Calculated properties

TiMnO3 (R3c), -1.6% biaxial strain in the (0001) plane; r2SCAN (remark: doubtful); energy relative to the unstrained cell: 6.261 meV/atom